Task: estimate the HSE06 result for F-43m GaN(110) on F-43m BP(110) (remark: this method missed its lab check).
Answer: ΔE_c (GaN relative to BP) -0.99 eV

Q: What does r2SCAN+rVV10 give for a film of BeTe (110) [F-43m] on Ge (110) [Fd-3m] (remark: this method missed its lab check)?
A: The ΔE_c (BeTe relative to Ge) is 0.76 eV.

Task: estimate the HSE06 result for a film of CdS (110) [F-43m] on AlAs (110) [F-43m] (remark: this method missed its lab check).
Answer: ΔE_c (CdS relative to AlAs) -0.96 eV

Q: What does HSE06 give for a film of CuGaS2 (110) [I-42d] on CuAlS2 (110) [I-42d] (remark: this method missed its lab check)?
A: The ΔE_c (CuGaS2 relative to CuAlS2) is -0.68 eV.